Calculated properties

Within r²SCAN+rVV10, the etch step (*O)2SiF2 + HF(g) + HF(g) → (*O)SiF3 + *OH + HF(g) (HF breaking the Si-O back bond, with a second HF as the proton's relay) on SiO$_2$ (amorphous, F coverage 4.1 nm⁻²) (at the Si atom initially bonded to two F (1.56, 1.58 Å) and two O (1.60, 1.61 Å), 1.61 Å bond cleaved, 1.45 nm² surface cell) (remark: one patch of a glass that a learned potential made; one site of one small amorphous model; the surface is metastable, as it has a lower form; charges from the smooth valence density) is found to have a transition-state Bader charge q of the reacting oxygen atom of -1.57 e and a transition-state Bader charge q of the reacting silicon atom of 3.29 e.